Calculated properties

r2SCAN meta-GGA predicts that a Ga atom (bonded to 4 O; 3.39 Å from the defect) at an O vacancy (charge 0; the missing O was bonded to 1 In, 1 Ga and 1 Zn; nearest metals Ga at 1.5 Å, In at 1.9 Å, Zn at 2.2 Å, Ga at 3.3 Å and Ga at 3.4 Å) in low-density amorphous InGaZnO$_{4}$ (4.75 g/cm³) (remark: such values missed their lab check; a learned potential made the glass) has a ⁷¹Ga quadrupolar coupling constant C_Q of 32.5 MHz and a quadrupolar asymmetry of 0.51.
r2SCAN meta-GGA predicts that Ge (Fd-3m) (under a constant hydrostatic pressure of 8 GPa, in shear on (111) along [11-2], other stresses relaxed, stress and strain counted from the hydrostatic state) has a change in volume when sheared to 21% strain of -1.1 %, a change in volume when sheared to 24.5% strain of -1.7 % and a change in volume when sheared to 28% strain of -2.2 %.
HSE06 on r2SCAN geometries predicts that a Ga atom (bonded to 5 O; 3.80 Å from the defect) at interstitial H (charge +1; as a hydroxyl; nearest metals Ga at 2.4 Å, Ga at 2.5 Å, Ga at 3.0 Å, Ga at 3.3 Å and Ga at 3.4 Å) in amorphous Ga2O3 (remark: such values missed their lab check; a learned potential made the glass) has a ⁷¹Ga quadrupolar coupling constant C_Q of -7.8 MHz.
r2SCAN-D4//ωB97X-D3(BJ) gives the gas-phase dissociative ionization e⁻ + SeMe(NCO) → SeMe + NCO⁺ + 2 e⁻ (remark: not checked against measurements) a thermodynamic threshold energy at 0 K of 14.26 eV.
PW6B95-D3(BJ)//ωB97X-D3(BJ) predicts that the reaction of TaF$_{5}$ with Si$_{2}$H$_{6}$ to form Ta(SiH$_{3}$)F$_{4}$ and SiH$_{3}$F in the gas phase (remark: not checked against measurements) has an activation enthalpy at 298 K relative to the separated reactants on the singlet surface of 88.7 kJ/mol.
DFT (PBEsol) gives off-center H on Si's site in TiSi (Pnma) (remark: not checked against measurements) an E$_{f}$ − E$_{f}$,min for H sites, Ti-rich limit bounded by zero native defect formation energy of 0.00 eV, an E$_{f}$ − E$_{f}$,min for H sites, Si-rich limit bounded by zero native defect formation energy of 2.99 eV and a formation energy above that of the most favorable H site, for chemical potentials at the middle of their allowed range of 1.32 eV.
DFT-LDA predicts that HfO$_{2}$ (polar orthorhombic, No. 29) doped with Sc and Nb on 12.5% and 12.5% of the cation sites respectively (no applied stress, one quasirandom Hf$_{24}$Sc$_{4}$Nb$_{4}$O$_{64}$ supercell, single-domain homogeneous reversal by way of the T phase (P4_2/nmc)) (remark: not checked against measurements) has a polarisation switching barrier of 74.5 meV per formula unit, an energy of the switched state referenced to the as-built state, dopants staying on the same sites of -0.8 meV per formula unit and a c-axis spontaneous polarization, half the polarization change on switching of 58.5 μC/cm².
DFT (PBEsol) gives polar orthorhombic (Pca21) ZrO$_{2}$ with Ga on 6.25% of the cation sites and compensating vacancies on 1.56% of the O sites ((111) thin film under +2% biaxial strain, one quasirandom Zr$_{30}$Ga$_{2}$O$_{63}$ supercell) (remark: not checked against measurements) a tr(ε^S)/3 (static, relative) of 32.6, a static relative permittivity ε$_{r}$ along the film normal at constant strain of 36.0, an average high-frequency dielectric constant ε$_{∞}$ of 5.42, an ε$_{aa}$(0) at fixed strain, a being the long axis of 22.8, a clamped static relative permittivity along b of 33.7 and a κ along the polar axis c (static, fixed strain) of 41.3.
r2SCAN+rVV10 gives the band of the bend of OH bonded to two Al (the 3rd highest in wavenumber of 3 such; one mode per cell) at the reacting site before the step O-H* + SiCl4 → O-SiCl3* + HCl on hydroxylated α-Al2O3(0001), with 15.3 bridging OH per nm² (1.4 nm² cell) (remark: such values missed their lab check in r2SCAN+rVV10; less sure, as it couples to atoms that were held) an ω$_{harm}$ of 764 cm-1 and a harmonic frequency with H replaced by D of 607 cm-1.
r2SCAN meta-GGA predicts that a Ru substitutional on N in NbN (P-6m2) (element-rich limits at μ$_{i}$ = μ$_{i}$(pure element) or where a vacancy formation energy reaches zero, other compounds neglected) (remark: not checked against measurements; may not be converged with the cell's size) has a Ru impurity formation energy in the Nb-rich limit, referenced to bulk Ru of 7.42 eV and a Ru impurity formation energy in the N-rich limit, referenced to bulk Ru of 10.08 eV.
r2SCAN+rVV10 gives the reaction H2(g) → H* + H* (dissociative adsorption) at the two atoms of one dimer (bare As and bare As) on clean GaAs(001)-β2(2×4) (dimer of the uppermost layer, lateral cell area of 2.55 nm²) (remark: not checked against measurements) a precursor-state adsorption energy before reaction (negative = bound) of -0.08 eV and a ΔE$_{rxn}$ from the separated reactants to the product of 1.02 eV.
r2SCAN meta-GGA predicts that an H at an O vacancy site in amorphous In Ga oxide with In and Ga in the atomic ratio 2:1 (defect charge -1, H bridging two In at 1.88 and 2.07 Å, H to nearest O 2.55 Å) (remark: a learned potential made the glass; this method's wavenumbers just missed their lab check) has a highest harmonic vibrational frequency of H of 1358 cm-1 and a q$_{Bader}$(H) of -0.50 e.
rev-vdW-DF2 predicts that Rh(acac) adsorbed on Rh(211) (acac: acetylacetonate) (remark: this method missed its lab check) has a formation energy ΔE$_{f}$ with respect to solid rhodium and gaseous CH$_{4}$, H$_{2}$O and H$_{2}$ of 3.99 eV.
HSE06 hybrid DFT predicts that a Rh substitutional on In in zinc-blende InAs (F-43m) has a Rh–As nearest-neighbour bond length for charge +1 of 2.40 Å, a Rh off-site displacement, q = +1 of 0.01 Å, a Rh–As nearest-neighbour bond length for charge 0 of 2.39 Å and a Rh off-site displacement, q = 0 of 0.20 Å.
ωB97M-V//r2SCAN+rVV10 predicts that SiMe3(NHSiMe3) adsorbed on amorphous SiO2 with 2.1 OSiMe3 and 2.1 OH per nm² (associative (non-dissociative) adsorption at 0.69 nm⁻²) (remark: not checked against measurements; one small patch, and a learned potential made the glass; the surface is metastable, as it has a lower form) has an adsorption energy, defined as E(adsorbate/surface) − E(surface) − E(free adsorbate) of -0.88 eV.
r2SCAN-D4//ωB97X-D3(BJ) gives gaseous HfH2F⁻ (singlet, anion of: fluorodihydridohafnium) an electronic energy difference (triplet minus singlet) of 0.18 eV.
r2SCAN ΔSCF on HSE06 geometries predicts that a Zr atom (bonded to 7 O at 2.03 to 2.42 Å; 5.1 Å into the amorphous ZrO2 from the SiO2/ZrO2 interface nearest the channel's lower face) in a stack of film of ZrO$_{2}$ on SiO$_{2}$-covered Si(001) (remark: atoms' shifts narrowly missed their lab check; one small model of the interface; a final state kept from drawing electrons into an empty level) has a Zr 3d core-electron binding energy shift (ΔCEBE), with the a-ZrO$_{2}$ interior average set to zero of 0.01 eV.
r2SCAN meta-GGA predicts that Al diffusion along the Σ17 (410)[001] symmetric tilt grain boundary in fcc Cu (remark: this method missed its lab check; may depend on the cell's width) has a migration energy of the substitutional aluminum–copper vacancy complex along [1-40] of 1.02 eV and a migration activation energy E$_{m}$ of interstitial(cy) Al parallel to [1-40] of 1.32 eV.
r2SCAN meta-GGA predicts that an O atom (bonded to 1 In and 3 Zn; 3.74 Å from the defect) at interstitial H (charge -1; as a hydroxyl; nearest metals Zn at 2.5 Å, Zn at 2.5 Å, Zn at 2.6 Å, Zn at 2.6 Å and In at 2.7 Å) in amorphous In-Zn-O with In:Zn = 1:2 (remark: not checked against measurements; a learned potential made the glass; it may ionize in a larger cell; metals trap two of the electrons, and in HSE06 such forms are almost never as stable as charge +1; without the cell's charged background, about 0.2 eV higher per unit of positive charge; with the core hole its sign may differ) has an O 1s XPS binding energy shift (initial-state approximation) referenced to the mean of all O sites in the defect-free film of 0.06 eV and an initial-state O 1s core-level binding energy shift relative to the same atom in the defect-free structure of -0.03 eV.
r2SCAN+rVV10 gives a cluster of 4 W atoms on the clean (100) surface of distorted cubic TaN (unreacted with the surface) (remark: this method missed its lab check; rests on an intact structure that is metastable against reacting with the surface; the program warned about an electronic state; the slab's magnetism may be an artefact; a soft, vacancy-free slab, unlike the real crystal) an energy of the heaped or upright form less the flat-lying form of 1.81 eV.
HSE06 on r2SCAN geometries gives the (11-20) prismatic stacking fault in Si (P6$_{3}$/mmc) (translation 1/2[1-101], fault repeat distance of 31 Å) (remark: not checked against measurements) a theoretical bandgap narrowing of 0.050 eV, a valence-band offset relative to the perfect crystal (positive when the edge is higher) of 0.045 eV, a conduction band offset relative to the perfect crystal (positive upward) of -0.005 eV and a theoretical band gap of the unfaulted crystal of 0.965 eV.
PBE0-D4//rev-vdW-DF2 gives solid Mo(C5H4tBu)2(Se2) (molecular crystal, space group P21/c, 4 formula units per primitive cell) (remark: the same calculation in rev-vdW-DF2 missed its lab check on differences between like compounds) a ΔE$_{sub}$ (static, no vibrations) of 135.6 kJ/mol, a heat of sublimation at 298 K (approximated as static energy − 2RT) of 130.6 kJ/mol and a ΔE$_{disp}$ (D4 part of the static sublimation energy) of 128.1 kJ/mol.
B3LYP-D4/C-PCM gives the second transition state in the aqueous cleavage of the Si-H bond of SiH2(SiH3)-H (a cluster model of silicon) by OH⁻ (3 further explicit waters, etchant at 1 mol/L, associative path; at this point: Si-H breaks) a length of the Si–H bond to the leaving group of 2.345 Å and an imaginary frequency (absolute value) of 121 cm-1.
transition-state theory on r2SCAN+rVV10 with RPBE's prefactor predicts that an isolated Ru adatom on Co(0001) with 25% Mn in the top layer (remark: not checked against measurements; functionals disagree on its spin; the added element's arrangement is assumed) has an adatom hop rate per path along the easy diffusion direction at 25 °C of 4.7e-08 s⁻¹, an adatom hop rate per path along the easy diffusion direction at 100 °C of 0.00045 s⁻¹, an adatom hop rate per path along the easy diffusion direction at 250 °C of 16 s⁻¹ and an adatom hop rate per path along the easy diffusion direction at 400 °C of 5200 s⁻¹.
rev-vdW-DF2 predicts that Ru(cyclo[C(CHCH3)CHCHCHCHCH])(chd) adsorbed on Ru(0001) (chd: 1,3-cyclohexadiene) has a sum of net atomic Bader charges over the adsorbate of -0.74 e, an adsorbate-induced work function change, one adsorbate per 1.59 nm² of -1.27 eV and an upper end of the adsorbate's harmonic vibrational spectrum of 3072 cm-1.
LDA on r2SCAN geometries predicts that the γ-line for a rigid shift of 1/3[1-100] on the (0001) plane of Ti (P6$_{3}$/mmc) (normal strain of +3% across the plane (positive = tensile), σ$_{⊥}$ held at the resulting value and its work included) (remark: not checked against measurements; the true top may lie between two points) has an unstable SFE with out-of-plane relaxation only of 365 mJ/m² and a generalized stacking fault energy (GSFE) at the end of the slip path, relaxed only normal to the fault plane of 308 mJ/m².
r2SCAN+rVV10 on rev-vdW-DF2 geometries predicts that an ordered monolayer of the thiol C18H38S (R-SH → RS* + H*, R = octadecyl, H* on a surface anion) on bare monoclinic ZrO2(-111) (4.51 molecules per nm², 2 per cell) (remark: not checked against measurements; protons moved, so the layer isn't quite the equation's product) has a monolayer formation energy per molecule from the uncoated substrate and the vapor (negative values favorable) of -2.71 eV.
CCSD(T)//ωB97X-D3(BJ) predicts that the gas-phase ion-pair formation e⁻ + Cu(NEtMe) → Cu⁻ + NEtMe⁺ (rearranged) + e⁻ (remark: not checked against measurements) has a thermodynamic threshold energy at 0 K of 6.15 eV.
r2SCAN meta-GGA gives WSi$_{2}$ (I4/mmm) (C11b-type, stress-relaxed [001] tensile test, constant hydrostatic P = 8 GPa, stress and strain referenced to the unstretched crystal at P) an effective elastic modulus of the slowest sound wave at tensile strain ε = 5% of 172.6 GPa and an effective elastic modulus of the slowest sound wave at tensile strain ε = 7.5% of 145.5 GPa.
scalar-relativistic r2SCAN gives an isolated pair of neutral F and Tc atoms (lowest electronic state found) an energy gap between the two lowest electronic configurations found at 1.2 Å of 0.40 eV, an energy gap between the two lowest electronic configurations found at 1.3 Å of 0.28 eV, an energy gap between the two lowest electronic configurations found at 1.4 Å of 0.57 eV, an energy gap between the two lowest electronic configurations found at 1.5 Å of 0.43 eV and an energy gap between the two lowest electronic configurations found at 1.6 Å of 0.33 eV.
r2SCAN + Boltzmann transport with a constant mean free path predicts that ReGa3 (P42/mnm) (r2SCAN structure) (remark: this method missed its lab check; the bands' parts of the mean Hall coefficient nearly cancel, so unequal scattering could change even its sign) has a weak-field ordinary Hall coefficient at 295 K with the magnetic field along the a axis of 5.82 ×10⁻¹⁰ m³/C, a low-field ordinary Hall coefficient R$_{H}$ at 295 K for B ∥ c of -21.6 ×10⁻¹⁰ m³/C and a direction-averaged ordinary low-field Hall coefficient R$_{H}$ at 295 K (negative for electrons) of -3.31 ×10⁻¹⁰ m³/C.
LAK on r2SCAN geometries predicts that an O atom (bonded to 2 In, 1 Ga and 1 Zn; 3.06 Å from the defect) at an O vacancy holding one H (charge +1; as H on metal; the missing O was bonded to 3 In; nearest metals In at 2.1 Å, In at 2.3 Å, In at 2.6 Å, In at 2.9 Å and In at 3.3 Å) in amorphous In-Ga-Zn oxide (In:Ga:Zn = 5:1:6) (remark: such values missed their lab check; a learned potential made the glass) has a ¹⁷O quadrupole coupling constant (C_Q) of -1.28 MHz.